formula  symmetry  system  method  remark  result
solid Mn2(C8H6)(CO)6 (C8H6 has SMILES C1=CC2=CC=CC2=C1)  -  molecular crystal, space group P-1, 1 formula unit per primitive cell  r2SCAN-D4//rev-vdW-DF2  the same calculation in rev-vdW-DF2 missed its lab check on differences between like compounds  static sublimation energy (no vibrations) 118.3 kJ/mol; sublimation enthalpy at 298 K 112.4 kJ/mol; D4 dispersion part of the static sublimation energy 67.2 kJ/mol
rock-salt MgO  -  Li substituting for Mg neighboring a Mg vacancy, charge 0, spin 1/2, about C2v symmetry, nucleus: Mg with 6 O at 2.02 to 2.32 Å, 2.32 Å from the atom with the most spin, mean of 4 alike  r2SCAN on HSE06 geometries  the isotropic part lacks core polarization  isotropic ²⁵Mg hyperfine coupling a 0.63 MHz; axial ²⁵Mg hyperfine coupling b (A∥ = a + 2b) -0.16 MHz
shorted Mo(110)/w-Al₀.₆₇Sc₀.₃₃N(0001)/Al(111) stack, listed bottom/film/top  -  8 cation planes thick, ordered alloy with zigzag chains of the rarer cation, bcc Mo and fcc Al strained to fit the film, abrupt single-domain model, at the top electrode  PBEsol with a finer k-mesh on r2SCAN+rVV10 geometries  the same calculation in r2SCAN+rVV10 missed its lab check; an electrode reconstructed; includes any change in the interface's bonding  change in the electron barrier on polarization switching (pointing away from the electrode minus toward it) -0.06 eV
Ni2Al3  P-3m1  Ga migration by the vacancy mechanism, on Al's site, paired with a vacancy of Al  PBEsol on r2SCAN geometries  not checked against measurements  solute-vacancy binding energy (positive if they attract) 0.08 eV
free film of α-PbO2-type (Pbcn) TiO2  -  with water at a chemical potential of -1.5 eV from a free molecule's energy at 0 K, from bulk and surface energies alone  one-shot HSE06 on r2SCAN+rVV10 orbitals and geometries  the same calculation in r2SCAN+rVV10 missed its lab check; probably wrong, as the bulk phases come out in the wrong order  thickness above which it is more stable than the rutile (P42/mnm) phase (at that phase's density) 23 nm
AlN (aluminum nitride)  P6₃mc  ordered alloy formed by replacing 1 out of every 4 Al atoms with Y, wurtzite structure, neutral Al3YN4 cell of symmetry P3m1, Y fills whole (0001) planes, in tension along [0001], other stresses relaxed  r2SCAN  the cell distorts with no load, and only one orientation of that was followed; a plane has slipped, so the cell is no longer wurtzite  transverse strain (along [2-1-10], at 1% tensile strain) -0.2 %; transverse strain (along [2-1-10], at 2.5% tensile strain) -0.4 %; transverse strain (along [2-1-10], at 5% tensile strain) -0.8 %; transverse strain (along [2-1-10], at 7.5% tensile strain) -1.1 %; transverse strain (along [2-1-10], at 10% tensile strain) -1.2 %; transverse strain (along [2-1-10], at 12.5% tensile strain) -1.3 %
clean TiN(100)  -  surface Ti atom (bonded to 5 N, and to N of the adsorbate; 0.1 Å above the adsorbate-free surface's top heavy atom; one of 4 alike) beside the adsorbed product of the step Hf(NMe2)3* → Hf(NMe2)2* + NMe2* (earlier: Hf(NMe2)4 dissociates at its bond to NMe2), coverage 0.86 per nm²  r2SCAN ΔSCF on r2SCAN+rVV10 geometries  its lab check passed, but had no case like this; the program warned about the relaxation's electronic state; the product may have lower forms  core-level Ti 2p3/2 binding-energy shift (relative to the substrate's own line) 0.13 eV; initial-state part of the Ti 2p3/2 shift (relative to the substrate's own line) 0.19 eV; final-state (screening) part of the Ti 2p3/2 shift (relative to the substrate's own line) -0.06 eV
unsupported (100) nanosheet comprising 8 cationic layers of t-Hf₀.₅Zr₀.₅O₂ (P42/nmc)  -  indexed on a 3.6 × 3.6 × 5.2 Å cell, Hf and Zr in alternate planes, with 1 NH3 taken up on each face per 37 Å² cell  LDA on r2SCAN+rVV10 geometries  not checked against measurements; it may have no barrier to the lower form; only metastable  surface energy (mean of both faces, relative to the crystal and free NH3 at 0 K) 0.96 J/m2; energy relative to the bulk monoclinic (P21/c) phase and free NH3 at 0 K 363.5 meV per cation
zinc-blende GaSb  -  Pb substituting for Ga, with the pure elements as reservoirs  rev-vdW-DF2 with HSE06 band edges  an unsure finite-size correction; not checked against measurements  formation energy with Fermi level in mid gap 1.39 eV; most stable charge with Fermi level in mid gap 1 e
protonolysis reaction YCl₃ + CH₃CH(CH₃)OH → Y(CH₃CH(CH₃)O)Cl₂ + HCl in the gas phase  -  -  collision-limit rate theory on PW6B95-D3(BJ)//ωB97X-D3(BJ)  the same calculation in ωB97M-V missed its lab check on rates; no saddle was found, and the real rate may be far lower; the pair may be trapped as a complex  log10 of an upper bound on the rate constant in cm³ molecule⁻¹ s⁻¹ (100 °C, high-pressure limit) -13.9; log10 of an upper bound on the rate constant in cm³ molecule⁻¹ s⁻¹ (200 °C, high-pressure limit) -13.1; log10 of an upper bound on the rate constant in cm³ molecule⁻¹ s⁻¹ (300 °C, high-pressure limit) -12.6; log10 of an upper bound on the rate constant in cm³ molecule⁻¹ s⁻¹ (400 °C, high-pressure limit) -12.2
otherwise H-covered Si(001)-2×1, with its top layer of Ge  -  band of the rock of SiH2 bonded to two Ge (one mode per cell) at the reacting site before the step SiH2* → Si* + H2(g) (bridging the two atoms of one dimer (Ge and Ge)), 2.4 nm² cell  PBEsol  not checked against measurements; rough, from few k-points  infrared intensity (per cell, summed over both in-plane directions) 41 km/mol
tetragonal SrTiO₃  I4/mcm  Os substituting for Ti, net spin 2 μB at charge 0 and 1 μB at charge -1  HSE06  the carrier changes its orbital on the way; depends on the cell's size; may include a distortion of the host itself; such barriers missed their lab check, and real ones can be far lower  classical capture barrier from the configuration-coordinate curves (electron capture at charge 0) 0.02 eV; Marcus capture barrier (electron capture at charge 0) 0.02 eV; Marcus capture barrier (hole capture at charge -1) 1.63 eV
amorphous oxide of In and Ga in the atomic ratio 2:1  -  O atom (neighbours Ga at 1.93 Å (which has 4 O), In at 2.11 Å (5 O), In at 2.23 Å (5 O), In at 2.31 Å (6 O); 2.26 Å from the defect) at an O vacancy holding one H (charge +1; as H on metal; the missing O was bonded to 4 In; nearest metals In at 2.1 Å, In at 2.1 Å, In at 2.4 Å, In at 2.5 Å and Ga at 3.4 Å)  LAK on r2SCAN geometries  such values missed their lab check; a learned potential made the glass  quadrupole coupling C_Q of ¹⁷O 2.62 MHz; field-gradient asymmetry η 0.48
Si dangling bond backed by two Si and one Ge near the interface of the HfO₂/SiO₂ stack on Si₀.₅Ge₀.₅(001) strained to Si  -  0.6 Å into the Si0.5Ge0.5 from interface 4, the lower (001) face of Si0.5Ge0.5 against SiO2, total charge +1, reaction: Si-H + H in a bond of the channel → bare Si + H2  r2SCAN + transition-state theory with a kT/h prefactor  one path at one site in one model; a lower spin state wasn't relaxed; the same calculation in HSE06 missed its lab check  log10 of the zero-point-corrected forward rate per second (at 125 °C) 4.8; log10 of the zero-point-corrected forward rate per second (at 400 °C) 8.3; log10 of the zero-point-corrected reverse rate per second (at 125 °C) 6.7; log10 of the zero-point-corrected reverse rate per second (at 400 °C) 9.5
HCOOH* → CHOH* + O* on Rh(111) with 2.5 nm⁻² of preadsorbed N,N'-dimethylacetamidinate  -  1.57 nm² cell, Me-amd: N,N'-dimethylacetamidinate  harmonic transition-state theory on rev-vdW-DF2  this method missed its lab check on clean surfaces' barriers; the barrier may be too high, as the path starts above the reactants' lowest state; any barrier to entering the layer is left out  log10 of the reaction probability per collision from the gas (300 °C, if the layer doesn't block it) -5.9
interstitial hydrogen near the interface between SiO₂ and Si(111)  -  5.2 Å into the amorphous SiO2 from interface 1, bonded to 1 H at charge +1, bonded to 1 H at charge -1  HSE06  one site in one model; shallow levels aren't counted; its rebonding leaves an atom further out short of a bond; the defect moves or rebonds away from this site  stable charge with the Fermi level at the VBM of Si 1 e; stable charge with the Fermi level at the CBM of Si -1 e